The (110) surface of Sr11In3Al4 in Fm-3m (ending in 2 In over 2 Sr and 5 Sr) was studied in r²SCAN, where its work function φ equals 2.76 eV. Within r²SCAN, the (010) surface of Ni3Sn(PO4)4 in Pm (ending in 2 O over Ni2P2O4) is found to have a work function φ of 7.85 eV. Within r²SCAN, the (001) surface of SrNi2Sn2 in P4/nmm (ending in half a plane of Sr over Ni) is found to have a work function φ of 2.00 eV. The (111) surface of TmRh3B in Pm-3m (ending in half a plane of B over TmRh3) was studied in r²SCAN, where its work function φ equals 4.66 eV. The (001) facet of double perovskite Sr2NiReO6 (top layer NiReO4, then Sr2O2) was studied in r²SCAN, where its work function φ equals 4.10 eV. Within r²SCAN, the (001) surface of Sr2W2N5 in C2/m (ending in N over Sr) is found to have a work function φ of 1.96 eV. The (101) facet of ScNiRu in Imma, orthorhombic (top layer Ni, then Sc) was studied in r²SCAN, where its work function φ equals 3.36 eV. The (10-11) surface of ZrBe5 in P6/mmm (ending in half a plane of Be over Be and Be) was studied in r²SCAN, where its work function φ equals 4.55 eV. The (110) facet of Ti3ZnC in Pm-3m, cubic (top layer TiZnC, then 2 Ti) was studied in r²SCAN, where its work function φ equals 3.70 eV. The (10-11) surface of Zr5C3As2 in R-3m (ending in Zr over C, As, Zr and Zr) was studied in r²SCAN, where its work function φ equals 3.32 eV. The (001) facet of SrCu2Ge2 in I4/mmm, tetragonal (top layer Sr, then Ge) was studied in r²SCAN, where its work function φ equals 2.40 eV. The (001) facet of Sc3CuS in Cmcm, orthorhombic (top layer a half layer of Sc, then ScCu) was studied in r²SCAN, where its work function φ equals 3.36 eV. Within r²SCAN, the (110) surface of Th6Mn23-type Zr6Fe23 in Fm-3m (ending in 2 Fe over 2 Zr) is found to have a work function φ of 4.01 eV. The (101) facet of TiFePt2 in I4/mmm, tetragonal (top layer Pt, then Fe) was studied in r²SCAN, where its work function φ equals 4.60 eV. The (121) surface of MoNi4 in I4/m (ending in MoNi4 over MoNi4) was studied in r²SCAN, where its work function φ equals 5.04 eV. Within r²SCAN, the (100) facet of tau-MnAl (top layer a half layer of Mn, then Al) is found to have a work function φ of 4.10 eV. The (31-2) facet of NiV4S8 in C2/m, monoclinic (top layer S, then S and V) was studied in r²SCAN, where its work function φ equals 5.48 eV. Within r²SCAN, the (100) surface of YCoAl2 in Cmcm (ending in YCoAl2 over YCoAl2) is found to have a work function φ of 4.12 eV. Within r²SCAN, the (101) facet of Zn2InGa2 in I4/mmm, tetragonal (top layer Ga, then Zn) is found to have a work function φ of 4.46 eV. The (110) facet of UMn2 in Fd-3m, cubic (top layer Mn, then UMn) was studied in r²SCAN, where its work function φ equals 3.82 eV. Within r2SCAN+rVV10, the (110) facet of ordered LaSe0.75S0.25 in Cmmm, orthorhombic (top layer a half layer of Se, then 2 La) is found to have a work function φ of 4.10 eV. Within r²SCAN, the (021) surface of CuNiS2 in Cmc21 (ending in half a plane of S over Cu) is found to have a work function φ of 5.70 eV. The (102) facet of BiTeSe3 in P21/m, monoclinic (top layer Te, then BiSe) was studied in r2SCAN+rVV10, where its work function φ equals 4.85 eV. The (20-1) facet of Y2Mn2Si2C in C2/m, monoclinic (top layer a half layer of C, then Y) was studied in r²SCAN, where its work function φ equals 3.18 eV. The (0001) surface of ScAuAl in P-62c (ending in Sc3Au over Au) was studied in r²SCAN, where its work function φ equals 3.15 eV. Within r2SCAN+rVV10, the (110) facet of stannite Cu2ZnGeTe4 (top layer ZnGeTe2, then Cu2Te2) is found to have a work function φ of 5.28 eV. The (11-20) facet of Y4PdAg2Ga in R-3m, rhombohedral (top layer Y4PdAg2Ga, then Y4PdAg2Ga) was studied in r²SCAN, where its work function φ equals 3.40 eV. The (001) facet of FeAl6 in Cmcm, orthorhombic (top layer a half layer of Al, then Al) was studied in r²SCAN, where its work function φ equals 4.35 eV. Within r2SCAN+rVV10, the (001) facet of La4SnBi2 in I-42d, tetragonal (top layer a half layer of Bi, then 2 La) is found to have a work function φ of 3.17 eV. The (100) facet of Pd3In7 in Im-3m, cubic (top layer a half layer of In, then 4 In) was studied in r²SCAN, where its work function φ equals 4.17 eV. Within r²SCAN, the (001) facet of Ni3Pt in I4/mmm, tetragonal (top layer 2 Ni, then NiPt) is found to have a work function φ of 4.89 eV. The (001) surface of BaSrAg2 in Amm2 (ending in Sr over Ag) was studied in r²SCAN, where its work function φ equals 2.37 eV.